{"formula": "Ba₂AgGa₃", "sg": "Fmmm", "xc": "r2SCAN", "bulk modulus B0 [GPa]": 39}
{"formula": "La₆CTe₅", "sg": "C2/m", "xc": "r²SCAN+rVV10", "bulk modulus B0 [GPa]": 60}
{"formula": "Sr5V3O12Br", "sg": "P63/m", "xc": "r2SCAN", "bulk modulus B0 [GPa]": 56}
{"formula": "La2Au4ZnSn", "sg": "P-3m1", "xc": "r2SCAN", "bulk modulus B0 [GPa]": 87}
{"formula": "Y3Mg3Ir2Au", "sg": "P-62m", "xc": "r2SCAN", "bulk modulus B0 [GPa]": 92}
{"formula": "La₂Au₃Zn₄In", "sg": "P4̄m2", "xc": "r2SCAN", "bulk modulus B0 [GPa]": 89}
{"formula": "Sb₄O₇", "sg": "P1̄", "xc": "r2SCAN", "bulk modulus B0 [GPa]": 51}
{"formula": "Zr₄InGaN₂", "sg": "P6̄m2", "xc": "r2SCAN", "bulk modulus B0 [GPa]": 150}
{"formula": "MgCu4Al", "sg": "F-43m", "xc": "r2SCAN", "bulk modulus B0 [GPa]": 124}
{"formula": "C28H28Br2Cd2N4O10", "sg": "P-1", "xc": "r²SCAN+rVV10", "bulk modulus B0 [GPa]": 13}
{"formula": "ZrRu₆P₄", "sg": "P6̄m2", "xc": "r2SCAN", "bulk modulus B0 [GPa]": 263}
{"formula": "MgZrAgZn", "sg": "F-43m", "xc": "r2SCAN", "bulk modulus B0 [GPa]": 96}